Computed values

crystal  symmetry  functional  volume [Å³ per atom]
SnSrHf2O6  P4/mmm  GGA-PBEsol  13.9